Calculations on Ca3Cu4Zn4 (I-43m) with DFT-r2SCAN yield a calcium 3d density of states at the Fermi energy per eV per calcium atom of 0.38, a copper 3d density of states at the Fermi energy per eV per copper atom of 0.070 and a zinc 3d density of states at the Fermi energy per eV per zinc atom of 0.005.
With DFT-HSE06, we obtain for Li2Ga2GeS6 (Fdd2) a computed E_gap of 3.74 eV. As measured, it has a band gap of 3.72 eV (orthorhombic, 80 K).
With DFT-r2SCAN, we obtain for HfZrTiNi2Pd2As4 (Pm) an arsenic 4p density of states at the Fermi energy per eV per arsenic atom of 0.058.
With DFT-r2SCAN, we obtain for HfTaMo2 (P4/mmm) an electron occupation of the 5d subshell per hafnium atom of 3.0, an occupied Hf 5d band centre relative to EF of -1.68 eV, an electron occupation of the 5d subshell per tantalum atom of 3.9, an occupied Ta 5d band centre relative to EF of -2.01 eV, an electron occupation of the 4d subshell per molybdenum atom of 5.3 and an occupied Mo 4d band centre relative to EF of -1.74 eV.